Computed values

compound  system  theory  remark  result
amorphous indium gallium zinc oxide with an atomic ratio of In:Ga:Zn = 5:1:3  O atom (bonded to 2 In and 2 Zn; 2.83 Å from the defect) at an O vacancy holding two H (charge +2; as one H on metal and a hydroxyl; the missing O was bonded to 3 In and 1 Zn; nearest metals In at 2.0 Å, In at 2.5 Å, In at 2.6 Å, Zn at 2.6 Å and In at 3.6 Å)  DFT-r2SCAN  not checked against measurements; a learned potential made the glass; without the cell's charged background, about 0.2 eV higher per unit of positive charge; with the core hole its sign may differ  initial-state oxygen 1s core-electron binding energy minus its mean value in the film without defects 0.07 eV; initial-state chemical shift of the O 1s XPS binding energy from the same atom's defect-free value 0.00 eV
low-density a-InGaZnO₄ (ρ = 5.53 g/cm³)  O atom (bonded to 2 In and 1 Ga; 2.65 Å from the defect) at an O vacancy (charge +2; the missing O was bonded to 2 In and 1 Ga; nearest metals In at 2.4 Å, In at 2.5 Å, Ga at 2.9 Å, Ga at 3.0 Å and Zn at 3.1 Å)  DFT-r2SCAN  not checked against measurements; a learned potential made the glass; without the cell's charged background, about 0.2 eV higher per unit of positive charge; with the core hole its sign may differ  initial-state oxygen 1s core-electron binding energy minus its mean value in the film without defects -0.03 eV; initial-state chemical shift of the O 1s XPS binding energy from the same atom's defect-free value 0.41 eV
indium gallium oxide (amorphous, 3 In per 1 Ga)  O atom (bonded to 1 In and 2 Ga; to 2 In and 2 Ga without the defect; 2.94 Å from the defect) at an O vacancy (charge +2; the missing O was bonded to 2 In and 1 Ga; nearest metals In at 2.5 Å, In at 2.6 Å, Ga at 2.9 Å, Ga at 3.1 Å and In at 3.5 Å)  DFT-r2SCAN  not checked against measurements; a learned potential made the glass; without the cell's charged background, about 0.2 eV higher per unit of positive charge; with the core hole its sign may differ  initial-state oxygen 1s core-electron binding energy minus its mean value in the film without defects 0.22 eV; initial-state chemical shift of the O 1s XPS binding energy from the same atom's defect-free value -0.20 eV
amorphous In-Ga-Zn oxide (In:Ga:Zn = 10:1:1)  O vacancy (charge +2)  DFT-r2SCAN  not checked against measurements; a learned potential made the glass; without the cell's charged background, about 0.2 eV higher per unit of positive charge; with the core hole its sign may differ; some sites aren't minima in HSE06; some sites include a lasting rearrangement of the glass  initial-state O 1s ⟨EB(with defect) − EB(without defect)⟩ over the same O atoms within 4 Å of the defect (average of 16 sites) 0.17 eV; O 1s core-level shift ΔEB in the initial-state approximation, averaged over all O within 4 Å of the defect and referenced to those atoms without the defect (lowest value among 16 sites) -0.01 eV; highest of 16 per-site averages of the initial-state O 1s XPS binding energy shift for oxygen within 4 Å of the defect, with respect to the same atoms in its absence 0.41 eV
amorphous indium gallium zinc oxide with an atomic ratio of In:Ga:Zn = 1:1:2  O atom (bonded to 2 Ga and 1 Zn; 3.41 Å from the defect) at an O vacancy (charge +2; the missing O was bonded to 2 Ga and 1 Zn; nearest metals Ga at 2.1 Å, Zn at 2.4 Å, Zn at 3.1 Å, Ga at 3.2 Å and Zn at 3.5 Å)  DFT-r2SCAN  not checked against measurements; a learned potential made the glass; without the cell's charged background, about 0.2 eV higher per unit of positive charge; with the core hole its sign may differ  initial-state oxygen 1s core-electron binding energy minus its mean value in the film without defects -0.17 eV; initial-state chemical shift of the O 1s XPS binding energy from the same atom's defect-free value -0.13 eV
amorphous indium gallium zinc oxide with an atomic ratio of In:Ga:Zn = 4:1:1  O atom (bonded to 3 In; 2.73 Å from the defect) at interstitial H (charge -1; as H on metal; nearest metals Zn at 1.7 Å, In at 2.1 Å, Ga at 2.2 Å, In at 3.2 Å and In at 3.7 Å)  DFT-r2SCAN  not checked against measurements; a learned potential made the glass; usually not the lowest form at this charge; includes a lasting rearrangement of the glass; without the cell's charged background, about 0.2 eV higher per unit of positive charge; with the core hole its sign may differ  initial-state oxygen 1s core-electron binding energy minus its mean value in the film without defects -0.45 eV; initial-state chemical shift of the O 1s XPS binding energy from the same atom's defect-free value -0.01 eV
amorphous Ga-Zn oxide (Ga:Zn = 1:1)  O atom (bonded to 2 Ga and 1 Zn; 2.60 Å from the defect) at an O vacancy holding one H (charge +1; as H on metal; the missing O was bonded to 2 Ga and 2 Zn; nearest metals Ga at 1.8 Å, Zn at 2.0 Å, Ga at 2.5 Å, Zn at 2.7 Å and Zn at 2.9 Å)  DFT-r2SCAN  not checked against measurements; a learned potential made the glass; without the cell's charged background, about 0.2 eV higher per unit of positive charge; with the core hole its sign may differ  initial-state oxygen 1s core-electron binding energy minus its mean value in the film without defects 0.06 eV; initial-state chemical shift of the O 1s XPS binding energy from the same atom's defect-free value 0.05 eV
amorphous indium gallium zinc oxide with an atomic ratio of In:Ga:Zn = 2:1:2  O vacancy holding one H (charge -1; with two electrons trapped on metals)  DFT-r2SCAN  not checked against measurements; a learned potential made the glass; without the cell's charged background, about 0.2 eV higher per unit of positive charge; with the core hole its sign may differ; most sites may ionize in a larger cell; some sites aren't minima in HSE06; some sites include a lasting rearrangement of the glass; most sites are probably less stable than at charge +1  initial-state O 1s ⟨EB(with defect) − EB(without defect)⟩ over the same O atoms within 4 Å of the defect (average of 10 sites) -0.03 eV; O 1s core-level shift ΔEB in the initial-state approximation, averaged over all O within 4 Å of the defect and referenced to those atoms without the defect (lowest value among 10 sites) -0.15 eV; highest of 10 per-site averages of the initial-state O 1s XPS binding energy shift for oxygen within 4 Å of the defect, with respect to the same atoms in its absence 0.10 eV
amorphous indium gallium zinc oxide with an atomic ratio of In:Ga:Zn = 2:3:1  O atom (bonded to 3 In and 1 Ga; 1.94 Å from the defect) at interstitial H (charge -1; as a hydroxyl; nearest metals Ga at 2.3 Å, Ga at 2.4 Å, Ga at 2.5 Å, In at 2.5 Å and In at 2.8 Å)  DFT-r2SCAN  not checked against measurements; a learned potential made the glass; it may ionize in a larger cell; metals trap two of the electrons, and in HSE06 such forms are almost never as stable as charge +1; without the cell's charged background, about 0.2 eV higher per unit of positive charge; with the core hole its sign may differ  initial-state oxygen 1s core-electron binding energy minus its mean value in the film without defects 0.04 eV; initial-state chemical shift of the O 1s XPS binding energy from the same atom's defect-free value -0.29 eV
amorphous indium gallium zinc oxide with an atomic ratio of In:Ga:Zn = 3:1:2  O atom (bonded to 2 In and 1 Ga; 3.81 Å from the defect) at an O vacancy (charge +2; the missing O was bonded to 2 In and 1 Ga; nearest metals Ga at 2.4 Å, In at 2.6 Å, Ga at 3.2 Å, In at 3.3 Å and Zn at 3.4 Å)  DFT-r2SCAN  not checked against measurements; a learned potential made the glass; without the cell's charged background, about 0.2 eV higher per unit of positive charge; with the core hole its sign may differ  initial-state oxygen 1s core-electron binding energy minus its mean value in the film without defects 0.16 eV; initial-state chemical shift of the O 1s XPS binding energy from the same atom's defect-free value 0.08 eV
indium zinc oxide (amorphous, 1 In per 5 Zn)  O atom (bonded to 5 Zn; 3.92 Å from the defect) at an O vacancy holding one H (charge -1; as H on metal; the missing O was bonded to 4 Zn; nearest metals Zn at 1.8 Å, Zn at 1.9 Å, Zn at 2.1 Å, Zn at 2.7 Å and Zn at 3.1 Å)  DFT-r2SCAN  not checked against measurements; a learned potential made the glass; it may ionize in a larger cell; metals trap two of the electrons, and in HSE06 such forms are almost never as stable as charge +1; without the cell's charged background, about 0.2 eV higher per unit of positive charge; with the core hole its sign may differ  initial-state oxygen 1s core-electron binding energy minus its mean value in the film without defects -0.10 eV; initial-state chemical shift of the O 1s XPS binding energy from the same atom's defect-free value -0.19 eV
amorphous In-Ga-Zn oxide (In:Ga:Zn = 2:1:1)  O atom (bonded to 2 In, 1 Ga and 1 Zn; 2.47 Å from the defect) at interstitial H (charge -1; as a hydroxyl; nearest metals Ga at 2.4 Å, In at 2.5 Å, In at 2.6 Å, Zn at 2.7 Å and In at 3.0 Å)  DFT-r2SCAN  not checked against measurements; a learned potential made the glass; it may ionize in a larger cell; metals trap two of the electrons, and in HSE06 such forms are almost never as stable as charge +1; without the cell's charged background, about 0.2 eV higher per unit of positive charge; with the core hole its sign may differ  initial-state oxygen 1s core-electron binding energy minus its mean value in the film without defects -0.23 eV; initial-state chemical shift of the O 1s XPS binding energy from the same atom's defect-free value -0.25 eV
amorphous In-Ga-Zn oxide (In:Ga:Zn = 1:2:1)  O atom (bonded to 1 In, 2 Ga and 1 Zn; 3.39 Å from the defect) at an O vacancy holding one H (charge -1; as H on metal; the missing O was bonded to 1 In, 2 Ga and 1 Zn; nearest metals Ga at 1.6 Å, In at 1.8 Å, Ga at 2.1 Å, Zn at 2.6 Å and Zn at 3.6 Å)  DFT-r2SCAN  not checked against measurements; a learned potential made the glass; metals trap two of the electrons, and in HSE06 such forms are almost never as stable as charge +1; without the cell's charged background, about 0.2 eV higher per unit of positive charge; with the core hole its sign may differ  initial-state oxygen 1s core-electron binding energy minus its mean value in the film without defects 0.10 eV; initial-state chemical shift of the O 1s XPS binding energy from the same atom's defect-free value -0.32 eV
amorphous In-Ga-Zn oxide (In:Ga:Zn = 4:2:3)  O atom (bonded to 1 In, 1 Ga and 2 Zn; 3.53 Å from the defect) at an O vacancy (charge 0; the missing O was bonded to 2 In and 2 Ga; nearest metals Ga at 1.5 Å, Ga at 1.9 Å, In at 2.4 Å, In at 2.5 Å and Zn at 3.5 Å)  DFT-r2SCAN  not checked against measurements; a learned potential made the glass; it may ionize in a larger cell; with the core hole its sign may differ  initial-state oxygen 1s core-electron binding energy minus its mean value in the film without defects -0.09 eV; initial-state chemical shift of the O 1s XPS binding energy from the same atom's defect-free value 0.04 eV
indium zinc oxide (amorphous, 1 In per 3 Zn)  O atom (bonded to 1 In and 3 Zn; to 4 Zn without the defect; 2.77 Å from the defect) at an O vacancy holding one H (charge +1; as H on metal; the missing O was bonded to 1 In and 3 Zn; nearest metals Zn at 1.7 Å, In at 2.1 Å, Zn at 2.2 Å, Zn at 2.5 Å and Zn at 3.1 Å)  DFT-r2SCAN  not checked against measurements; a learned potential made the glass; without the cell's charged background, about 0.2 eV higher per unit of positive charge; with the core hole its sign may differ  initial-state oxygen 1s core-electron binding energy minus its mean value in the film without defects 0.39 eV; initial-state chemical shift of the O 1s XPS binding energy from the same atom's defect-free value -0.27 eV
amorphous In-Ga oxide (In:Ga = 1:5)  O atom (bonded to 3 Ga; 2.67 Å from the defect) at an O vacancy holding one H (charge +1; as H on metal; the missing O was bonded to 3 Ga; nearest metals Ga at 2.0 Å, Ga at 2.2 Å, Ga at 2.7 Å, Ga at 3.0 Å and Ga at 3.3 Å)  DFT-r2SCAN  not checked against measurements; a learned potential made the glass; includes a lasting rearrangement of the glass; without the cell's charged background, about 0.2 eV higher per unit of positive charge; with the core hole its sign may differ  initial-state oxygen 1s core-electron binding energy minus its mean value in the film without defects 0.20 eV; initial-state chemical shift of the O 1s XPS binding energy from the same atom's defect-free value 0.21 eV